Formula	Symmetry	Theory	Remark	Electron band mass [m₀]
calcium pyroniobate	C2/m, no. 12	DFT-r2SCAN	doubtful	2.55